Simulation summary

We ran ωB97X-D3(BJ) on gaseous InHMe⁺ (singlet, cation of: hydrido(methyl)indium) and found that its In(center)–H(ligand) distance is 1.663 Å, its In–C distance is 2.074 Å and its carbon–indium–hydrogen angle is 180 °. When a silicon–oxygen divacancy in alpha-quartz SiO2 (charge +1, spin 1/2, about C1 symmetry, nucleus: O with 1 O at 1.32 Å and 1 Si at 1.89 Å, 1.32 Å from the atom with the most spin) is calculated with DFT-HSE06 (remark: this charge is never the stable one), the ¹⁷O A-tensor eigenvalue of smallest magnitude is 25.6 MHz, the intermediate-magnitude principal value of the ¹⁷O hyperfine tensor is 30.5 MHz, the largest-magnitude principal value of the ¹⁷O hyperfine tensor is -204 MHz and the core spin-polarisation contribution to A_iso(¹⁷O) is 63.1 MHz. We ran PBE0-D3(BJ)//ωB97X-D3(BJ) on the gas-phase dissociative electron attachment e⁻ + n-C3F7I → CF2ICF2 + CF3⁻ (parent molecule: heptafluoro-1-iodopropane) (remark: not checked against measurements) and found that its 0 K thermochemical limit for the reaction is 2.06 eV. When an O atom (bonded to 1 In, 1 Ga and 2 Zn; 3.38 Å from the defect) at an O vacancy (charge +2; the missing O was bonded to 2 In and 2 Zn; nearest metals Zn at 2.3 Å, In at 2.4 Å, Zn at 2.5 Å, In at 2.6 Å and Zn at 3.0 Å) in In-Ga-Zn oxide (amorphous, 5:1:6 metal atomic ratio) is calculated with DFT-r2SCAN (remark: such values missed their lab check; a learned potential made the glass; the sign means little, as η is near 1), the ¹⁷O QCC (C_Q) is -2.24 MHz and the asymmetry η_Q of the quadrupole coupling tensor is 0.90.